Relaxed structures from a DFT study of the reaction O-Fe(iPr-amd)* + NH3 → O-Fe(NH2)* + HiPr-amd (co-reactant's ligand exchange; following O-H* + Fe(iPr-amd)2 → O-Fe(iPr-amd)* + HiPr-amd; the grafted Fe is bonded to one O and one OH of the surface; iPr-amd = N,N'-diisopropylacetamidinato) on α-cristobalite SiO2(101) with 4.9 single silanols per nm²

They can include metastable forms and reference structures, such as a clean host or a free molecule. Learned potentials proposed many of the starting structures, and made any amorphous part.

A slab (C8FeH35N3O64Si32), relaxed in r2SCAN+rVV10 with the first 40 atoms held:
143
Lattice="12.8567 0 0 -2.0524 12.6918 0 0 0 25" pbc="T T F"
H 7.08 2.814 6
H 3.353 5.987 6
H -0.375 9.16 6
H 8.755 12.333 6
H 1.73 0.184 6.474
H 10.859 3.357 6.474
H 7.132 6.53 6.474
H 3.405 9.703 6.474
O 5.86 1.102 7.332
O 2.133 4.275 7.332
O 11.262 7.448 7.332
O 7.535 10.621 7.332
Si 6.589 2.542 7.355
Si 2.862 5.715 7.355
Si -0.866 8.888 7.355
Si 8.264 12.061 7.355
Si 2.254 0.294 7.843
O 9.266 0.518 7.774
Si 11.383 3.467 7.843
O 5.539 3.691 7.774
Si 7.656 6.64 7.843
O 1.812 6.864 7.774
Si 3.929 9.813 7.843
O 10.942 10.037 7.774
O 0 2.816 7.898
O 9.129 5.989 7.898
O 5.402 9.162 7.898
O 1.675 12.335 7.898
Si 5.232 0.017 8.345
O 2.383 1.84 8.29
Si 1.505 3.19 8.345
O 11.512 5.013 8.29
Si 10.634 6.363 8.345
O 7.785 8.186 8.29
Si 6.907 9.536 8.345
O 4.058 11.358 8.29
O 7.806 2.577 8.414
O 4.078 5.75 8.414
O 0.351 8.923 8.414
O 9.48 12.096 8.414
Si 9.101 1.72 8.847
O 10.408 2.671 8.866
Si 5.378 4.894 8.851
O 6.682 5.847 8.865
Si 1.651 8.07 8.857
O 2.959 9.014 8.863
Si 10.775 11.238 8.86
O -0.777 12.191 8.863
O 5.285 0.621 9.839
O 1.538 3.803 9.841
O 10.662 6.979 9.836
O 6.96 10.172 9.82
O 8.849 1.166 10.34
O 5.183 4.336 10.354
O 1.457 7.526 10.369
O 10.538 10.694 10.361
O 0.056 2.116 11.219
O 9.194 5.287 11.225
O 5.504 8.477 11.208
Si 6.279 9.902 11.247
O 1.746 11.637 11.219
Si 4.601 0.339 11.276
Si 0.868 3.514 11.275
Si 9.987 6.701 11.267
O 3.621 1.592 11.576
O -0.146 4.727 11.626
O 8.972 7.901 11.624
O 5.252 11.102 11.563
Si 9.361 1.327 11.862
Si 5.642 4.523 11.893
Si 1.925 7.758 11.906
Si 11.049 10.85 11.896
O 10.823 0.676 11.999
O -0.343 10.222 12.04
O 7.113 3.901 12.136
O 3.399 7.132 12.141
Si 12.345 1.087 12.348
O 9.502 2.884 12.3
O 5.756 6.082 12.31
O 5.75 0.335 12.431
O 1.998 3.48 12.436
Si 8.662 4.262 12.369
O 11.139 6.666 12.408
Si 4.95 7.48 12.365
O 2.009 9.289 12.362
O 7.426 9.908 12.386
Si 1.168 10.7 12.448
O -1.731 12.404 12.353
Si 3.366 2.668 12.745
Si -0.345 5.881 12.738
Si 5.047 12.194 12.743
O 8.326 0.553 12.829
O 4.582 3.736 12.822
O 0.895 6.901 12.837
Si 8.742 9.043 12.753
O 10.013 10.028 12.844
O 12.49 1.792 13.808
O 8.871 4.976 13.829
O 5.178 8.219 13.811
O 1.294 11.43 13.823
H 12.262 2.725 13.89
O 3.255 1.851 14.146
H 6.093 8.21 14.131
H 4.94 10.428 14.062
H 9.757 4.902 14.202
O -0.574 5.118 14.176
O 8.379 8.312 14.169
O 4.943 11.392 14.158
H 8.663 7.395 14.259
H 6.397 2.285 14.682
H 2.518 1.891 14.777
H -0.002 5.375 14.901
Fe 1.921 12.661 15.167
H 5.487 3.621 15.381
H -1.158 11.667 15.501
C 6.284 2.903 15.577
H 2.407 10.22 15.634
H 0.063 0.513 15.723
H 7.217 3.449 15.735
H 3.772 11.095 15.92
N 2.772 11.051 16.091
H 7.267 0.411 16.209
C -1.595 12.337 16.248
N 2.644 0.644 16.542
N 4.74 1.276 16.517
H 10.436 11.817 16.739
C 5.948 2.025 16.779
C 7.094 1.059 17.073
H 2.611 10.987 17.089
C 3.612 1.324 17.189
C 1.526 0.046 17.253
H 8.019 1.602 17.276
H 0.243 10.726 17.369
H 5.813 2.676 17.653
H 6.864 0.431 17.937
H 1.095 0.777 17.954
C -0.084 11.51 18.057
H 2.523 2.685 18.433
C 3.382 2.015 18.504
H -0.908 11.111 18.652
H 0.742 11.744 18.735
H 4.248 2.591 18.822
H 3.153 1.287 19.285

A slab (C8FeH35N3O64Si32, net moment 4 μB), relaxed in r2SCAN+rVV10 with the first 40 atoms held:
143
Lattice="12.8567 0 0 -2.0524 12.6918 0 0 0 25" pbc="T T F"
H 7.08 2.814 6
H 3.353 5.987 6
H -0.375 9.16 6
H 8.755 12.333 6
H 1.73 0.184 6.474
H 10.859 3.357 6.474
H 7.132 6.53 6.474
H 3.405 9.703 6.474
O 5.86 1.102 7.332
O 2.133 4.275 7.332
O 11.262 7.448 7.332
O 7.535 10.621 7.332
Si 6.589 2.542 7.355
Si 2.862 5.715 7.355
Si -0.866 8.888 7.355
Si 8.264 12.061 7.355
Si 2.254 0.294 7.843
O 9.266 0.518 7.774
Si 11.383 3.467 7.843
O 5.539 3.691 7.774
Si 7.656 6.64 7.843
O 1.812 6.864 7.774
Si 3.929 9.813 7.843
O 10.942 10.037 7.774
O 0 2.816 7.898
O 9.129 5.989 7.898
O 5.402 9.162 7.898
O 1.675 12.335 7.898
Si 5.232 0.017 8.345
O 2.383 1.84 8.29
Si 1.505 3.19 8.345
O 11.512 5.013 8.29
Si 10.634 6.363 8.345
O 7.785 8.186 8.29
Si 6.907 9.536 8.345
O 4.058 11.358 8.29
O 7.806 2.577 8.414
O 4.078 5.75 8.414
O 0.351 8.923 8.414
O 9.48 12.096 8.414
Si 9.099 1.721 8.846
Si 1.651 8.065 8.85
O 10.409 2.668 8.868
Si 5.379 4.893 8.852
O 6.681 5.849 8.864
O 2.956 9.017 8.863
Si 10.779 11.238 8.861
O -0.777 12.194 8.863
O 5.214 0.671 9.828
O 1.544 3.807 9.833
O 10.673 6.978 9.838
O 6.977 10.168 9.821
O 8.83 1.164 10.336
O 1.47 7.466 10.34
O 5.198 4.332 10.354
O 10.58 10.681 10.365
O 9.271 5.242 11.228
O 5.536 8.455 11.205
Si 6.309 9.878 11.248
O 1.782 11.649 11.223
Si 4.593 0.379 11.296
O 0.143 2.116 11.282
Si 0.925 3.534 11.293
Si 10.022 6.677 11.277
O -0.12 4.73 11.628
O 8.984 7.858 11.642
O 5.266 11.062 11.567
Si 9.402 1.286 11.84
O 3.593 1.557 11.766
O 10.875 0.648 11.887
Si 5.694 4.508 11.885
Si 1.97 7.693 11.862
Si 11.096 10.829 11.9
O 7.168 3.879 12.093
O 3.444 7.067 12.104
O -0.286 10.219 12.068
Si 12.372 1.06 12.345
O 9.536 2.831 12.322
O 5.833 6.072 12.296
Si 4.986 7.441 12.346
O 2.083 9.24 12.252
O 5.824 0.392 12.36
O 2.079 3.585 12.413
Si 8.712 4.223 12.366
O 11.172 6.67 12.422
O 7.457 9.889 12.387
Si 1.255 10.643 12.408
O -1.698 12.38 12.364
Si -0.316 5.877 12.749
Si 5.061 12.194 12.7
O 8.41 0.461 12.821
O 4.658 3.748 12.842
O 0.941 6.884 12.827
Si 8.774 9.019 12.755
O 10.058 9.99 12.831
Si 3.39 2.731 12.873
O 12.397 1.701 13.838
O 8.906 4.941 13.824
O 5.188 8.177 13.809
O 1.499 11.282 13.821
H 12.101 2.611 13.931
H 6.101 8.145 14.133
H 5.027 10.478 14.107
O 4.777 11.412 14.118
H 9.785 4.869 14.214
O -0.576 5.174 14.208
O 8.398 8.315 14.182
H 8.726 7.419 14.311
O 3.148 2.272 14.38
H 6.942 2.004 14.483
H 0.207 4.934 14.711
H 3.192 1.408 14.845
H 1.01 0.091 15.096
Fe 2.699 11.794 15.201
H 5.933 3.115 15.399
H 3.663 9.172 15.36
C 6.831 2.496 15.452
H 7.696 3.148 15.602
H 8.147 0.067 15.717
H 2.083 9.349 15.702
H -0.575 11.181 15.662
N 3.001 9.747 15.878
C -0.947 12.158 15.982
N 3.361 0.252 16.332
N 5.548 0.617 16.356
H -1.937 12.034 16.425
C 6.72 1.456 16.565
C 7.976 0.6 16.652
C 4.369 0.935 16.878
H 8.849 1.224 16.853
H 3.198 9.625 16.865
C 2.07 0.089 16.981
H 1.662 1.069 17.276
H 6.62 1.99 17.519
H 4.464 2.966 17.522
H 5.835 12.555 17.454
C 4.191 1.991 17.932
H 0.527 10.926 17.952
C 0.139 11.91 18.232
H 3.16 2.042 18.273
H -0.832 11.769 18.712
H 4.838 1.807 18.791
H 0.824 12.347 18.962

A slab (C8FeH35N3O64Si32), relaxed in r2SCAN+rVV10 with the first 40 atoms held:
143
Lattice="12.8567 0 0 -2.0524 12.6918 0 0 0 25" pbc="T T F"
H 7.08 2.814 6
H 3.353 5.987 6
H -0.375 9.16 6
H 8.755 12.333 6
H 1.73 0.184 6.474
H 10.859 3.357 6.474
H 7.132 6.53 6.474
H 3.405 9.703 6.474
O 5.86 1.102 7.332
O 2.133 4.275 7.332
O 11.262 7.448 7.332
O 7.535 10.621 7.332
Si 6.589 2.542 7.355
Si 2.862 5.715 7.355
Si -0.866 8.888 7.355
Si 8.264 12.061 7.355
Si 2.254 0.294 7.843
O 9.266 0.518 7.774
Si 11.383 3.467 7.843
O 5.539 3.691 7.774
Si 7.656 6.64 7.843
O 1.812 6.864 7.774
Si 3.929 9.813 7.843
O 10.942 10.037 7.774
O 0 2.816 7.898
O 9.129 5.989 7.898
O 5.402 9.162 7.898
O 1.675 12.335 7.898
Si 5.232 0.017 8.345
O 2.383 1.84 8.29
Si 1.505 3.19 8.345
O 11.512 5.013 8.29
Si 10.634 6.363 8.345
O 7.785 8.186 8.29
Si 6.907 9.536 8.345
O 4.058 11.358 8.29
O 7.806 2.577 8.414
O 4.078 5.75 8.414
O 0.351 8.923 8.414
O 9.48 12.096 8.414
Si 9.102 1.72 8.845
O 10.408 2.671 8.866
Si 5.38 4.895 8.85
O 6.682 5.849 8.864
Si 1.649 8.068 8.863
O 2.958 9.013 8.861
Si 10.774 11.238 8.855
O -0.776 12.189 8.865
O 1.545 3.801 9.838
O 10.663 6.998 9.826
O 6.965 10.172 9.82
O 5.272 0.606 9.851
O 8.863 1.155 10.336
O 5.205 4.336 10.357
O 1.453 7.532 10.377
O 10.508 10.691 10.35
O 0.061 2.117 11.212
O 9.213 5.309 11.222
O 5.47 8.502 11.2
Si 6.27 9.911 11.24
O 1.741 11.622 11.247
Si 4.593 0.325 11.293
Si 0.877 3.518 11.275
Si 9.997 6.728 11.263
O 5.258 11.129 11.544
O 3.611 1.573 11.612
O -0.133 4.732 11.615
O 8.968 7.921 11.612
Si 9.368 1.343 11.858
Si 5.665 4.551 11.893
Si 1.899 7.739 11.927
Si 11.033 10.837 11.877
O 10.83 0.69 12.023
O -0.367 10.19 11.992
O 7.136 3.946 12.167
O 3.385 7.135 12.153
Si 12.362 1.084 12.333
O 9.509 2.9 12.268
O 5.758 6.114 12.295
O -1.721 12.393 12.332
O 2.019 3.479 12.421
Si 8.694 4.289 12.375
O 11.154 6.72 12.393
Si 4.932 7.5 12.361
O 1.978 9.273 12.396
O 7.407 9.907 12.39
Si 1.126 10.673 12.448
O 5.735 0.314 12.461
Si -0.376 5.862 12.748
Si 8.729 9.049 12.75
Si 5.06 12.202 12.74
O 8.32 0.581 12.822
Si 3.392 2.69 12.755
O 4.604 3.761 12.821
O 0.879 6.87 12.848
O 9.993 10.046 12.845
O 12.506 1.861 13.764
O 8.95 4.983 13.833
O 5.178 8.239 13.806
O 1.165 11.404 13.833
H 5.022 10.418 14.049
H 9.872 4.969 14.13
H 6.092 8.199 14.125
O 5.005 11.382 14.149
O 3.251 1.927 14.187
H -0.426 4.198 14.226
O -0.721 5.115 14.161
O 8.374 8.317 14.166
H 8.698 7.416 14.278
H 0.136 1.403 14.456
H 6.552 2.182 14.685
H 3.792 2.18 14.999
Fe 3.852 0.008 15.093
H 5.797 3.674 15.25
C 6.449 2.85 15.545
H -1.509 12.469 15.517
H 2.414 10.32 15.614
H 7.435 3.26 15.771
H 3.789 11.207 15.753
N 2.804 11.175 16.001
H 7.102 0.347 16.379
H 0.294 1.305 16.424
N 4.597 1.504 16.357
C 0.385 0.219 16.507
H -0.201 10.575 16.588
C 5.877 2.092 16.734
N 2.786 0.35 16.786
H 10.252 12.519 16.905
H 2.708 11.156 17.01
C 6.86 1.02 17.206
C 3.644 1.218 17.27
C -0.479 12.553 17.395
H 7.793 1.47 17.554
H 5.726 2.807 17.555
C -0.384 11.037 17.562
H 6.442 0.428 18.025
H -1.31 10.628 17.969
H 0.434 10.769 18.234
H 1.418 0.315 18.382
C 3.612 1.832 18.639
H 3.638 2.921 18.566
H 2.724 1.542 19.195
H 4.489 1.529 19.214

A slab (C8FeH35N3O64Si32, net moment 4 μB), relaxed in r2SCAN+rVV10 with the first 40 atoms held:
143
Lattice="12.8567 0 0 -2.0524 12.6918 0 0 0 25" pbc="T T F"
H 7.08 2.814 6
H 3.353 5.987 6
H -0.375 9.16 6
H 8.755 12.333 6
H 1.73 0.184 6.474
H 10.859 3.357 6.474
H 7.132 6.53 6.474
H 3.405 9.703 6.474
O 5.86 1.102 7.332
O 2.133 4.275 7.332
O 11.262 7.448 7.332
O 7.535 10.621 7.332
Si 6.589 2.542 7.355
Si 2.862 5.715 7.355
Si -0.866 8.888 7.355
Si 8.264 12.061 7.355
Si 2.254 0.294 7.843
O 9.266 0.518 7.774
Si 11.383 3.467 7.843
O 5.539 3.691 7.774
Si 7.656 6.64 7.843
O 1.812 6.864 7.774
Si 3.929 9.813 7.843
O 10.942 10.037 7.774
O 0 2.816 7.898
O 9.129 5.989 7.898
O 5.402 9.162 7.898
O 1.675 12.335 7.898
Si 5.232 0.017 8.345
O 2.383 1.84 8.29
Si 1.505 3.19 8.345
O 11.512 5.013 8.29
Si 10.634 6.363 8.345
O 7.785 8.186 8.29
Si 6.907 9.536 8.345
O 4.058 11.358 8.29
O 7.806 2.577 8.414
O 4.078 5.75 8.414
O 0.351 8.923 8.414
O 9.48 12.096 8.414
Si 9.107 1.72 8.851
O 10.407 2.677 8.864
Si 5.379 4.893 8.85
O 6.68 5.85 8.864
Si 1.651 8.065 8.854
O 2.956 9.017 8.863
Si 10.776 11.237 8.852
O -0.777 12.191 8.865
O 5.234 0.668 9.824
O 1.537 3.821 9.828
O 10.661 6.999 9.826
O 6.931 10.172 9.827
O 5.196 4.322 10.35
O 1.469 7.478 10.35
O 10.536 10.662 10.341
O 8.927 1.149 10.353
O 0.094 2.133 11.231
O 9.211 5.319 11.231
O 5.479 8.506 11.248
O 1.757 11.66 11.196
Si 4.565 0.394 11.272
Si 0.875 3.553 11.27
Si 9.995 6.736 11.264
Si 6.269 9.92 11.268
O -0.152 4.76 11.601
O 8.968 7.935 11.607
O 5.249 11.117 11.622
O 3.566 1.6 11.665
Si 9.415 1.349 11.884
Si 5.667 4.524 11.884
Si 1.927 7.703 11.887
Si 11.075 10.832 11.861
O -0.318 10.193 11.999
O 10.883 0.739 12.134
O 7.14 3.917 12.138
O 3.403 7.09 12.159
O 9.517 2.91 12.283
O 5.789 6.091 12.27
O 2.046 9.255 12.277
O -1.664 12.392 12.268
O 5.761 0.425 12.375
Si 12.439 1.092 12.371
O 2.016 3.57 12.413
Si 8.687 4.29 12.376
O 11.15 6.744 12.397
Si 4.95 7.462 12.372
O 7.43 9.933 12.398
Si 1.203 10.654 12.369
Si -0.377 5.886 12.743
Si 8.753 9.067 12.746
Si 5.025 12.274 12.73
O 8.365 0.551 12.824
Si 3.35 2.735 12.81
O 4.615 3.753 12.829
O 0.884 6.895 12.835
O 10.032 10.047 12.833
O -0.184 1.783 13.831
O 8.914 4.989 13.836
O 1.365 11.336 13.775
O 5.192 8.146 13.85
H 6.117 8.123 14.142
H 0.707 1.681 14.196
H 9.823 4.95 14.165
O -0.711 5.16 14.166
O 8.389 8.342 14.165
O 4.73 11.561 14.187
O 3.041 2.127 14.268
H -0.353 4.274 14.291
H 8.741 7.454 14.298
H 5.13 10.689 14.29
H 6.003 2.459 14.422
H 3.71 1.619 14.801
H 7.234 1.335 15.019
H 3.733 9.042 15.178
Fe 2.55 11.621 15.207
C 6.601 2.181 15.289
H 2.115 9.116 15.312
H -1.069 12.063 15.269
H 7.255 3.022 15.529
N 2.977 9.539 15.649
N 4.748 0.803 16.101
H -0.171 9.831 16.055
C -1.256 12.317 16.316
H 0.828 0.713 16.415
C 5.732 1.818 16.482
H 3.031 9.315 16.637
H 10.596 11.98 16.585
N 1.133 12.056 16.746
H 5.209 2.73 16.808
C 3.7 0.552 16.931
C -0.292 10.142 17.097
C -0.189 11.659 17.19
H 7.174 0.443 17.294
H 2.835 2.461 17.331
H -1.265 9.793 17.446
C 6.616 1.322 17.628
H 0.483 9.662 17.699
C 3.174 1.584 17.889
H 7.335 2.088 17.93
H -0.355 11.949 18.238
H 6.03 1.037 18.504
H 2.342 1.2 18.474
H 3.954 1.92 18.573

A slab (C8FeH35N3O64Si32), relaxed in r2SCAN+rVV10 with the first 40 atoms held:
143
Lattice="12.8567 0 0 -2.0524 12.6918 0 0 0 25" pbc="T T F"
H 7.08 2.814 6
H 3.353 5.987 6
H -0.375 9.16 6
H 8.755 12.333 6
H 1.73 0.184 6.474
H 10.859 3.357 6.474
H 7.132 6.53 6.474
H 3.405 9.703 6.474
O 5.86 1.102 7.332
O 2.133 4.275 7.332
O 11.262 7.448 7.332
O 7.535 10.621 7.332
Si 6.589 2.542 7.355
Si 2.862 5.715 7.355
Si -0.866 8.888 7.355
Si 8.264 12.061 7.355
Si 2.254 0.294 7.843
O 9.266 0.518 7.774
Si 11.383 3.467 7.843
O 5.539 3.691 7.774
Si 7.656 6.64 7.843
O 1.812 6.864 7.774
Si 3.929 9.813 7.843
O 10.942 10.037 7.774
O 0 2.816 7.898
O 9.129 5.989 7.898
O 5.402 9.162 7.898
O 1.675 12.335 7.898
Si 5.232 0.017 8.345
O 2.383 1.84 8.29
Si 1.505 3.19 8.345
O 11.512 5.013 8.29
Si 10.634 6.363 8.345
O 7.785 8.186 8.29
Si 6.907 9.536 8.345
O 4.058 11.358 8.29
O 7.806 2.577 8.414
O 4.078 5.75 8.414
O 0.351 8.923 8.414
O 9.48 12.096 8.414
Si 9.104 1.721 8.848
O 10.408 2.675 8.865
Si 5.377 4.892 8.856
O 6.682 5.844 8.866
Si 1.651 8.071 8.861
O 2.961 9.013 8.861
Si 10.775 11.237 8.855
O -0.778 12.192 8.864
O 5.286 0.629 9.836
O 1.515 3.824 9.827
O 10.662 6.982 9.836
O 6.955 10.167 9.822
O 8.894 1.162 10.348
O 10.525 10.673 10.346
O 5.178 4.336 10.364
O 1.462 7.555 10.383
O 0.037 2.154 11.242
O 9.179 5.308 11.226
O 5.509 8.473 11.227
O 1.746 11.636 11.2
Si 4.595 0.34 11.269
Si 0.846 3.557 11.262
Si 9.977 6.719 11.265
Si 6.275 9.904 11.251
O 3.603 1.588 11.562
O -0.164 4.77 11.614
O 8.964 7.924 11.611
O 5.249 11.108 11.559
Si 9.372 1.343 11.88
Si 5.63 4.51 11.909
Si 1.916 7.794 11.925
Si 11.051 10.839 11.872
O -0.344 10.207 12.012
O 10.839 0.716 12.096
O 7.11 3.911 12.151
O 3.386 7.163 12.17
O 9.499 2.906 12.299
O 5.718 6.068 12.334
O -1.706 12.403 12.286
O 5.744 0.338 12.422
Si 12.385 1.088 12.363
O 2.01 3.546 12.382
Si 8.658 4.281 12.371
O 11.119 6.691 12.417
Si 4.942 7.485 12.388
O 2.003 9.322 12.4
O 7.424 9.927 12.388
Si 1.147 10.729 12.443
Si 3.335 2.676 12.717
Si -0.359 5.912 12.74
Si 8.739 9.06 12.749
Si 5.044 12.202 12.74
O 8.319 0.568 12.822
O 4.595 3.683 12.842
O 0.874 6.938 12.843
O 10.012 10.045 12.838
O -0.18 1.725 13.841
O 8.874 4.991 13.831
O 5.191 8.222 13.83
O 1.216 11.525 13.786
H 12.35 2.616 14.01
O 3.038 1.895 14.124
H 6.106 8.202 14.148
H 4.983 10.432 14.063
H 9.764 4.925 14.197
O -0.573 5.132 14.171
O 8.38 8.325 14.163
O 4.96 11.396 14.153
H 8.682 7.415 14.263
H 2.103 1.838 14.371
H 6.381 2.109 14.585
H -0.045 5.435 14.913
Fe 3.896 0.1 15.122
H 6.83 4.314 15.299
H 5.086 4.082 15.474
C 6.254 2.265 15.665
H 3.7 11.23 15.71
H 2.302 10.358 15.765
C 6.061 3.773 15.854
N 5.104 1.449 16.019
H 8.404 2.33 15.951
N 2.74 11.23 16.046
H 7.7 0.715 16.118
C 7.542 1.774 16.329
H -1.249 12.482 16.341
H 0.519 1.513 16.584
N 3.136 0.936 16.805
H 6.138 4.074 16.899
C 4.253 1.631 17.016
C 0.767 0.582 17.096
H 2.742 11.299 17.056
H 7.502 1.906 17.414
H -0.033 0.351 17.802
C 2.116 0.692 17.797
H 0.373 11.251 17.916
C 4.492 2.464 18.25
H 3.987 3.431 18.173
H 5.552 2.646 18.4
H 2.064 1.533 18.504
C 0.357 12.109 18.593
H 4.102 1.96 19.135
H 1.328 12.174 19.092
H -0.405 11.925 19.355

A slab (C8FeH35N3O64Si32, net moment 4 μB), relaxed in r2SCAN+rVV10 with the first 40 atoms held:
143
Lattice="12.8567 0 0 -2.0524 12.6918 0 0 0 25" pbc="T T F"
H 7.08 2.814 6
H 3.353 5.987 6
H -0.375 9.16 6
H 8.755 12.333 6
H 1.73 0.184 6.474
H 10.859 3.357 6.474
H 7.132 6.53 6.474
H 3.405 9.703 6.474
O 5.86 1.102 7.332
O 2.133 4.275 7.332
O 11.262 7.448 7.332
O 7.535 10.621 7.332
Si 6.589 2.542 7.355
Si 2.862 5.715 7.355
Si -0.866 8.888 7.355
Si 8.264 12.061 7.355
Si 2.254 0.294 7.843
O 9.266 0.518 7.774
Si 11.383 3.467 7.843
O 5.539 3.691 7.774
Si 7.656 6.64 7.843
O 1.812 6.864 7.774
Si 3.929 9.813 7.843
O 10.942 10.037 7.774
O 0 2.816 7.898
O 9.129 5.989 7.898
O 5.402 9.162 7.898
O 1.675 12.335 7.898
Si 5.232 0.017 8.345
O 2.383 1.84 8.29
Si 1.505 3.19 8.345
O 11.512 5.013 8.29
Si 10.634 6.363 8.345
O 7.785 8.186 8.29
Si 6.907 9.536 8.345
O 4.058 11.358 8.29
O 7.806 2.577 8.414
O 4.078 5.75 8.414
O 0.351 8.923 8.414
O 9.48 12.096 8.414
Si 9.1 1.72 8.844
O 10.409 2.668 8.869
Si 5.379 4.892 8.856
O 6.682 5.848 8.864
Si 1.651 8.065 8.85
O 2.956 9.017 8.863
Si 10.779 11.238 8.861
O -0.777 12.195 8.863
O 5.211 0.665 9.832
O 1.534 3.819 9.825
O 10.675 6.984 9.836
O 6.978 10.171 9.82
O 8.829 1.158 10.332
O 1.468 7.469 10.341
O 5.209 4.333 10.364
O 10.583 10.684 10.367
O 9.286 5.238 11.218
O 5.55 8.443 11.193
Si 6.313 9.871 11.246
Si 4.605 0.382 11.309
O 0.178 2.114 11.305
Si 0.932 3.547 11.29
Si 10.028 6.678 11.274
O 1.79 11.654 11.256
O -0.129 4.727 11.63
O 8.982 7.851 11.645
O 5.266 11.05 11.573
Si 9.418 1.278 11.828
O 3.61 1.56 11.788
O 10.895 0.648 11.858
Si 5.707 4.506 11.897
Si 1.974 7.692 11.863
Si 11.1 10.826 11.902
O 7.185 3.886 12.111
O 3.449 7.066 12.091
O -0.283 10.215 12.068
O 9.55 2.823 12.309
O 5.833 6.069 12.312
Si 4.99 7.442 12.343
O 2.087 9.238 12.257
O 5.845 0.388 12.365
Si 12.383 1.055 12.351
O 2.114 3.637 12.374
Si 8.736 4.22 12.358
O 11.177 6.677 12.419
O 7.463 9.886 12.383
Si 1.254 10.634 12.425
O -1.691 12.373 12.378
Si -0.315 5.878 12.748
Si 5.084 12.186 12.706
O 8.436 0.45 12.816
O 0.947 6.877 12.825
Si 8.776 9.015 12.755
O 10.062 9.983 12.83
Si 3.385 2.75 12.874
O 4.686 3.727 12.862
O 12.367 1.692 13.845
O 8.956 4.93 13.818
O 5.181 8.199 13.793
H 12.076 2.605 13.928
O 1.478 11.254 13.853
H 6.091 8.173 14.127
H 4.932 10.445 14.058
O 4.824 11.405 14.13
H 9.854 4.897 14.17
O -0.587 5.177 14.206
O 8.402 8.318 14.185
H 8.732 7.423 14.32
O 3.008 2.313 14.358
H 7.103 1.642 14.676
H 0.19 4.93 14.715
H 3.217 1.541 14.932
Fe 2.662 12.006 15.103
H 5.658 3.598 15.347
H 7.405 3.843 15.399
C 6.805 1.798 15.719
H 0.943 0.966 15.838
H 3.16 9.458 15.764
H -0.766 11.933 15.834
N 5.609 0.978 15.879
C 6.576 3.304 15.86
H 8.88 1.858 16.346
N 3.251 10.309 16.312
H 8.155 0.246 16.388
N 3.52 0.513 16.421
C 1.144 0.111 16.482
C 7.967 1.304 16.579
H 4.225 10.382 16.589
C 4.626 1.186 16.75
H 6.514 3.626 16.9
H -1.781 12.629 17.115
H 2.703 10.187 17.155
C 2.395 0.334 17.322
H 7.756 1.431 17.645
H 0.62 10.921 17.673
H 4.247 3.019 17.793
H 2.244 1.238 17.93
C 4.714 2.048 17.98
H 5.744 2.215 18.278
C 0.574 11.841 18.262
H 4.182 1.584 18.81
H 1.509 11.948 18.82
H -0.243 11.737 18.979
